DFT results

We ran r2SCAN+rVV10 on Ti5Ge [P-62m] and found that its volume per atom is 16.4 Å³/atom.